Calculated properties

compound & space group & case & theory & remark & calculated direct band gap [eV] & measured \\
\hline
SrLi$_4$CS & P-6m2, #187 & - & GGA-PBEsol & - & 0.920 & - \\
HfSiO$_4$ & R-3m, #166 & - & GGA-PBEsol & - & 5.251 & - \\
ordered Ge$_{0.5625}$Si$_{0.4375}$ & P3m1, #156 & (10-10) in-plane biaxial strain of +1.5% & HSE03 & - & 0.731 & - \\
Sn$_3$ZnO$_4$ & I4mm, #107 & - & HSEsol & doubtful: the k-points may have missed a band edge, or a crossing of bands & 2.540 & - \\
orthorhombic perovskite NbKO$_3$ & - & applied [001]–[010] shear of +3% & PBE0@PBE & - & 5.434 & - \\
TlCsF$_3$ & Fm-3m, #225 & (110) in-plane biaxial strain of -0.8% & HSE06@PBE & - & 3.802 & - \\
Se5Te & C2 & - & HSE & - & 0.935 & - \\
Mg2GeO4 & P-3m1 & -1% biaxial strain in the (0001) plane & HSE06@PBE & - & 5.157 & Mg2GeO4 (spinel, Fd-3m): optical gap 5.1 eV (film, spectroscopic ellipsometry) \\